Calculated properties

r²SCAN gives Pb₂SO (Pmc2₁) (remark: doubtful: it includes the strain energy of another functional's geometry) a ΔE_mix vs. Pbcm PbO and Pbcm PbS of 169.5 meV/atom.